RPBE on rescaled rev-vdW-DF2 geometries gives F adsorbed on Pd(100) (1.6 F atoms per nm², energetically preferred site) (remark: the same calculation in rev-vdW-DF2 missed its lab check on pure metals) an adsorption energy (F taken from gaseous HF minus ½ H2, negative if exothermic) of 0.47 eV.
RPBE//r2SCAN+rVV10 gives the reaction AlCH3(g) → AlCH3* (adsorption of a growth species) on clean (11-20)-oriented GaN surface (1.14 nm² surface cell) (remark: not checked against measurements) an adsorption energy (negative if bound) of -1.86 eV.